diffusion of the N vacancy along the Σ5 (210)[001] symmetric tilt grain boundary in rock-salt TiN by r2SCAN meta-GGA (remark: not checked against measurements) → point-defect segregation energy from bulk TiN (negative if exothermic) -0.01 eV